r2SCAN predicts that a Zn atom (neighbours O at 1.91 and 1.94 Å; H at 1.67 and 1.70 Å; nearest metal Zn at 2.79 Å; 1.67 Å from the defect) at an O vacancy holding two H (charge +1; as two H on metals; the missing O was bonded to 4 Zn; nearest metals Zn at 1.7 Å, Zn at 2.0 Å, Zn at 2.5 Å, Zn at 3.2 Å and Zn at 3.5 Å) in amorphous In-Zn mixed oxide with a molar In-to-Zn ratio of 1:3 (remark: a learned potential made the glass; the structure isn't a minimum in HSE06; this form is never the stable one in HSE06) has an atomic s spin population ρ_s in the PAW sphere of -0.001 electrons, a p component of the local spin magnetization in the PAW sphere of 0.027 electrons and a spin-up minus spin-down d occupation in the atom's PAW sphere of 0.030 electrons.
LAK on r2SCAN geometries predicts that an In atom (neighbours O at 2.10, 2.11, 2.17, 2.17, 2.26 and 2.29 Å; nearest metal Ga at 2.93 Å; 5.03 Å from the defect) at an O vacancy holding one H (charge 0; as H on metal; the missing O was bonded to 1 In, 1 Ga and 1 Zn; nearest metals Zn at 1.8 Å, Ga at 1.8 Å, In at 2.5 Å, Ga at 3.1 Å and Zn at 3.2 Å) in amorphous indium gallium zinc oxide with an atomic ratio of In:Ga:Zn = 1:3:2 (remark: a learned potential made the glass; this form is never the stable one in HSE06) has an atomic s spin population ρ_s in the PAW sphere of 0.003 electrons, a p component of the local spin magnetization in the PAW sphere of 0.002 electrons and a spin-up minus spin-down d occupation in the atom's PAW sphere of 0.001 electrons.
r2SCAN predicts that an In atom (neighbours O at 2.00, 2.01, 2.11, 2.35 and 2.58 Å; nearest metal In at 3.36 Å; 4.61 Å from the defect) at an O vacancy (charge +1; the missing O was bonded to 3 Ga; nearest metals Ga at 1.9 Å, Ga at 1.9 Å, Ga at 2.2 Å, Ga at 2.9 Å and Zn at 3.4 Å) in a-InGaZnO4 cooled at a rate of 3 × 10¹² K/s (remark: a learned potential made the glass; this form is never the stable one in HSE06) has an atomic s spin population ρ_s in the PAW sphere of -0.001 electrons, a p component of the local spin magnetization in the PAW sphere of -0.001 electrons and a spin-up minus spin-down d occupation in the atom's PAW sphere of 0.001 electrons.
r2SCAN predicts that an In atom (neighbours O at 2.16, 2.17, 2.20, 2.20, 2.21 and 2.35 Å; nearest metal Ga at 3.01 Å; 4.17 Å from the defect) at an O vacancy (charge +1; the missing O was bonded to 1 In and 3 Zn; nearest metals Zn at 1.7 Å, Zn at 1.9 Å, In at 2.1 Å, Zn at 2.5 Å and Ga at 3.6 Å) in amorphous indium gallium zinc oxide with an atomic ratio of In:Ga:Zn = 1:1:4 (remark: a learned potential made the glass; it may ionize in a larger cell; this form is never the stable one in HSE06) has an atomic s spin population ρ_s in the PAW sphere of 0.001 electrons, a p component of the local spin magnetization in the PAW sphere of 0.000 electrons and a spin-up minus spin-down d occupation in the atom's PAW sphere of 0.000 electrons.
LAK on r2SCAN geometries gives a Zn atom (neighbours O at 1.89, 1.97 and 2.04 Å; nearest metal Ga at 2.61 Å; 2.54 Å from the defect) at an O vacancy holding one H (charge 0; as H on metal; the missing O was bonded to 2 Ga and 1 Zn; nearest metals Ga at 1.9 Å, Ga at 2.0 Å, Ga at 2.5 Å, Zn at 2.5 Å and Zn at 3.1 Å) in amorphous Ga-Zn oxide (Ga:Zn = 1:5) (remark: a learned potential made the glass; this form is never the stable one in HSE06) an atomic s spin population ρ_s in the PAW sphere of 0.023 electrons, a p component of the local spin magnetization in the PAW sphere of 0.027 electrons and a spin-up minus spin-down d occupation in the atom's PAW sphere of 0.033 electrons.
LAK on r2SCAN geometries gives an O atom (neighbours Zn at 1.95 Å (which has 4 O), Zn at 1.97 Å (4 O), In at 2.19 Å (6 O), In at 2.30 Å (6 O); 2.44 Å from the defect) at interstitial H (charge 0; as H on metal; nearest metals Zn at 1.7 Å, In at 2.4 Å, Zn at 2.8 Å, In at 2.9 Å and Zn at 3.1 Å) in amorphous In-Zn mixed oxide with a molar In-to-Zn ratio of 1:2 (remark: a learned potential made the glass; the structure isn't a minimum in HSE06; this form is never the stable one in HSE06) an atomic s spin population ρ_s in the PAW sphere of 0.005 electrons and a p component of the local spin magnetization in the PAW sphere of 0.157 electrons.
HSE06 on r2SCAN geometries gives an In atom (neighbours O at 2.07, 2.12, 2.21, 2.21, 2.25 and 2.37 Å; nearest metal Ga at 3.08 Å; 3.73 Å from the defect) at an O vacancy holding one H (charge 0; as H on metal; the missing O was bonded to 2 In, 1 Ga and 1 Zn; nearest metals Zn at 2.0 Å, In at 2.3 Å, In at 2.3 Å, Ga at 2.3 Å and Ga at 3.3 Å) in amorphous In-Ga-Zn oxide (In:Ga:Zn = 4:1:1) (remark: a learned potential made the glass; it may ionize in a larger cell; this form is never the stable one in HSE06) an atomic s spin population ρ_s in the PAW sphere of 0.003 electrons, a p component of the local spin magnetization in the PAW sphere of 0.000 electrons and a spin-up minus spin-down d occupation in the atom's PAW sphere of 0.000 electrons.
LAK on r2SCAN geometries gives an In atom (neighbours O at 2.10, 2.24, 2.26, 2.27, 2.31 and 2.35 Å; nearest metal Ga at 3.10 Å; 4.53 Å from the defect) at an O vacancy (charge +1; the missing O was bonded to 2 In and 1 Ga; nearest metals In at 2.0 Å, In at 2.1 Å, Ga at 2.8 Å, Zn at 3.7 Å and Ga at 3.8 Å) in amorphous indium gallium zinc oxide with an atomic ratio of In:Ga:Zn = 2:1:1 (remark: a learned potential made the glass; this form is never the stable one in HSE06) an atomic s spin population ρ_s in the PAW sphere of 0.001 electrons, a p component of the local spin magnetization in the PAW sphere of -0.001 electrons and a spin-up minus spin-down d occupation in the atom's PAW sphere of 0.000 electrons.